With r2SCAN, we obtain for a Ga atom (bonded to 4 O; 3.40 Å from the defect) at an O vacancy holding one H (charge -1; as H on metal; the missing O was bonded to 1 In and 2 Ga; nearest metals Ga at 1.4 Å, Ga at 1.6 Å, In at 2.4 Å, Ga at 2.8 Å and Ga at 3.4 Å) in amorphous In-Ga oxide (In:Ga = 1:5) (remark: not checked against measurements; a learned potential made the glass; metals trap two of the electrons, and in HSE06 such forms are almost never as stable as charge +1; without the cell's charged background, about 0.2 eV higher per unit of positive charge; with the core hole its sign may differ) a Ga 1s XPS binding energy shift (initial-state approximation) referenced to the mean of all Ga sites in the defect-free film of 0.22 eV and an initial-state chemical shift of the Ga 1s XPS binding energy from the same atom's defect-free value of 0.07 eV.
With r2SCAN, we obtain for a Ga atom (bonded to 5 O; 3.91 Å from the defect) at an O vacancy holding one H (charge -1; as H on metal; the missing O was bonded to 1 In and 3 Ga; nearest metals Ga at 1.7 Å, Ga at 1.9 Å, Ga at 2.2 Å, In at 2.5 Å and Ga at 3.4 Å) in amorphous In-Ga-O with In:Ga = 1:2 (remark: not checked against measurements; a learned potential made the glass; it may ionize in a larger cell; metals trap two of the electrons, and in HSE06 such forms are almost never as stable as charge +1; without the cell's charged background, about 0.2 eV higher per unit of positive charge; with the core hole its sign may differ) a Ga 1s XPS binding energy shift (initial-state approximation) referenced to the mean of all Ga sites in the defect-free film of -0.27 eV and an initial-state chemical shift of the Ga 1s XPS binding energy from the same atom's defect-free value of 0.10 eV.
With r2SCAN, we obtain for a Ga atom (bonded to 6 O; 2.73 Å from the defect) at interstitial H (charge +1; as a hydroxyl; nearest metals Ga at 2.3 Å, Ga at 2.3 Å, Zn at 2.4 Å, Ga at 2.7 Å and Zn at 3.0 Å) in amorphous Ga-Zn-O with Ga:Zn = 1:1 (remark: not checked against measurements; a learned potential made the glass; includes a lasting rearrangement of the glass; without the cell's charged background, about 0.2 eV higher per unit of positive charge; with the core hole its sign may differ) a Ga 1s XPS binding energy shift (initial-state approximation) referenced to the mean of all Ga sites in the defect-free film of 0.17 eV and an initial-state chemical shift of the Ga 1s XPS binding energy from the same atom's defect-free value of 0.13 eV.
Calculations on a Ga atom (bonded to 4 O; to 5 O without the defect; 3.47 Å from the defect) at interstitial H (charge +1; as a hydroxyl; nearest metals Zn at 2.4 Å, Zn at 2.5 Å, Ga at 2.6 Å, Zn at 2.7 Å and Ga at 3.0 Å) in amorphous Ga-Zn-O with Ga:Zn = 2:1 with r2SCAN (remark: not checked against measurements; a learned potential made the glass; includes a lasting rearrangement of the glass; without the cell's charged background, about 0.2 eV higher per unit of positive charge; with the core hole its sign may differ) yield a Ga 1s XPS binding energy shift (initial-state approximation) referenced to the mean of all Ga sites in the defect-free film of 0.33 eV and an initial-state chemical shift of the Ga 1s XPS binding energy from the same atom's defect-free value of 0.07 eV.
With r2SCAN, we obtain for a Ga atom (bonded to 4 O; 2.70 Å from the defect) at an O vacancy with one H 2.9 Å away (charge -1; as H on metal; the missing O was bonded to 3 Ga; the metals nearest to the vacant site are Ga at 1.6 Å, Ga at 1.6 Å, Ga at 2.1 Å, Ga at 3.4 Å and Ga at 3.4 Å) in amorphous Ga-Zn-O with Ga:Zn = 5:1 (remark: not checked against measurements; a learned potential made the glass; metals trap two of the electrons; without the cell's charged background, about 0.2 eV higher per unit of positive charge; with the core hole its sign may differ) a Ga 1s XPS binding energy shift (initial-state approximation) referenced to the mean of all Ga sites in the defect-free film of 0.15 eV and an initial-state chemical shift of the Ga 1s XPS binding energy from the same atom's defect-free value of 0.01 eV.